formula	space group	theory	remark	atomic volume [Å^3/atom]
hexagonal NaLuO$_2$	P6$_3$/mmc, #194	DFT (PBEsol)	-	13.2
Sc3Zr2TiCo6	Cmmm	DFT (r2SCAN)	doubtful	15.5